DFT results

otherwise H-covered Si(001)-2×1 with rebonded SB steps, reaction SiH3Cl(g) → SiH2Cl* + H* (dissociative adsorption) at two neighbouring rebonded atoms at a step's foot (bare Si and bare Si), 4.73 nm² cell; transition-state theory on RPBE//r2SCAN+rVV10 (remark: r2SCAN+rVV10 missed its lab check on barriers; a barrierless path may exist); log10(rate/s⁻¹) per free site from the gas at 1 Torr, 400 °C: 1.9; log10(rate/s⁻¹) per free site from the gas at 1 Torr, 600 °C: 2.2; log10(rate/s⁻¹) per free site from the gas at 1 Torr, 800 °C: 2.4; log10(rate/s⁻¹) per free site from the gas at 1 Torr, 1000 °C: 2.5
elementary step SiH2Cl* + * → SiHCl* + H* on Ru(0001); RPBE//rev-vdW-DF2 (remark: not checked against measurements); reaction energy at infinite separation of the adsorbed species: -0.18 eV
pristine W(110), bis(ethylbenzene)molybdenum adsorbed on a full inhibitor layer of ethanol (bound by EtOH → C2H5O* + ½ H2; 6.7 per nm²), less one molecule per cell,, 1.48 nm² surface unit cell, gas-phase pressure of 10 Pa; transition-state theory on rev-vdW-DF2//r2SCAN+rVV10 (remark: not checked against measurements; a better pose may have been missed; the reference layer relaxed to a lower form; with estimated vibrations); log10 of the equilibrium site occupancy (fraction of sites) by the intact molecule at 250 °C, neglecting reactions: -11.4
amorphous SiO2 with 4.1 OH per nm², reaction [C4H10O3P]* + Ru(dmbd)(CO)3 → [C4H10O3P]Ru(dmbd)(CO)2* + CO (Ru(dmbd)(CO)3 = tricarbonyl(2,3-dimethylbutadiene)ruthenium) at a full inhibitor layer of butylphosphonic acid (bound by BuPO3H2 + OH* → PC4H10O3* + H2O; 3.4 per nm²), less one molecule per cell,, 1.45 nm² cell; optB88-vdW//r2SCAN+rVV10 (remark: not checked against measurements; a higher saddle may lie on the way; an unconfirmed saddle; one patch of a glass that a learned potential made; the reference layer relaxed to a lower form; the slab has a lower form); apparent activation energy relative to the separated reactants: 0.65 eV; activation energy from the adsorbed state: 1.81 eV
AlN with an amorphous structure, one H2O molecule, lowest-energy interstitial site of one cell, centre 2.48 Å from the nearest pristine host atom, shortest contact with the host H···N 1.62 Å, static configuration; r2SCAN+rVV10 (remark: a learned potential made the glass; bonds of the glass change; for the intact gas, which may also react with the glass); 7th highest harmonic frequency of the guest (host atoms fixed): 460 cm-1; 8th highest harmonic frequency of the guest (host atoms fixed): 320 cm-1; 9th highest harmonic frequency of the guest (host atoms fixed): 260 cm-1
InGaZnO4 (amorphous, quench rate = 3 K/ps), Zn atom (neighbours O at 1.96, 2.00, 2.06 and 2.22 Å; H at 1.74 Å; nearest metal In at 2.86 Å; 1.74 Å from the defect) at an O vacancy holding one H (charge -1; as H on metal; the missing O was bonded to 2 Ga and 1 Zn; nearest metals Zn at 1.4 Å, Ga at 1.4 Å, Ga at 2.0 Å, Zn at 3.4 Å and Zn at 3.7 Å); r²SCAN (remark: such values missed their lab check; a learned potential made the glass; it may ionize in a larger cell; metals trap two of the electrons, and in HSE06 such forms are almost never as stable as charge +1); ⁶⁷Zn quadrupolar coupling constant C_Q: 31.7 MHz; EFG asymmetry parameter η: 0.14
paratellurite (TeO2), Li at an interstitial site (Li_i); HSE; nearest-neighbour Li–O distance, charge state +1: 1.86 Å
Cl_Si defect 3.0 Å beneath the Co/Si-terminated (100) surface of CoSi; RPBE on rescaled rev-vdW-DF2 geometries (remark: the same calculation in rev-vdW-DF2 missed its lab check on pure metals; the clean slab may be magnetic); ΔE for host + HCl(g) → host with Cl replacing one Si + ½ H2(g) + Si(s): 5.15 eV